* AgBiO2 (C2/c): r²SCAN magnetic moment per atom 0.00 μB per atom
* V₃Sr₅O₁₃ (#147): r2SCAN+U magnetic moment per atom 0.00 μB per atom